W₅Se₈ in C2/m, No. 12 by r2SCAN meta-GGA -> density of states within about 0.4 eV of the Fermi level 0.493 states/eV per atom
FePt3 in I4/mmm by BEEF-vdW (remark: not the ground state) -> density of states within about 0.4 eV of the Fermi level 1.194 states/eV per atom, largest spin moment on one atom 3.216 μB, magnetocrystalline anisotropy (positive for an easy axis) 0.071 meV/atom, magnetocrystalline anisotropy per volume (positive for an easy axis) 0.746 MJ/m³, orbital moment of the most magnetic element 0.098 μB [observed: FePt3 (Cu3Au type, Pm-3m): ordered moment 3.3 μB (for Fe, atomically ordered, neutron diffraction); FePt3 (chemically disordered, Fm-3m): magnetic anisotropy constant 0.006 MJ/m³ (film, uniaxial Ku, disordered by ion irradiation)]
Hf₄Ta₄Ti₇Mn in P-43m, No. 215 by r2SCAN meta-GGA -> density of states within about 0.4 eV of the Fermi level 1.413 states/eV per atom
HfWN2 in P-6, -0.8% biaxial strain in the (10-10) plane by sX-LDA -> density of states within about 0.4 eV of the Fermi level 0.128 states/eV per atom